Calculated properties

## Hf4ZrSTe9 in Cm, isolated sheet, 1 layer
r2SCAN+D3(BJ)-ATM results
DOS within ~0.2 eV of E_F: 0.165 states/eV per atom